Formula  Space group  System  Theory  Remark  Result
ordered Ga0.75Al0.25P0.5As0.5  #115  zinc replacing aluminum (Zn(Al)), 1 in 4  optB86b-vdW  doubtful: it includes the strain energy of another functional's geometry  substitution energy 1.25 eV
TiRuSi  #62  (100) surface plane, 9.0 Å film  DFT-r2SCAN  -  mean distance to the nearest neighbour 2.449 Å; distance between the film's outermost nuclei 9.182 Å; shortest distance between two atoms 2.353 Å
MgScZr2  P4mm  (110) surface, 4.5 Å film  DFT-HSE06  -  density of states within about 0.2 eV of the Fermi level 0.890 states/eV per atom
ScHf2NbO8  #82  neutral vacant oxygen site (Va(O)) (3-fold site), 24-atom cell, from the pure elements  DFT-PBEsol  doubtful  defect formation energy 5.72 eV